DFT results

| compound | space group | functional | formation energy [eV/atom] |
|---|---|---|---|
| monoclinic C9H6O3W | No. 11 | r²SCAN+rVV10 | -0.24 |
| orthorhombic Rh2VGe | No. 59 | DFT (r2SCAN) | -0.48 |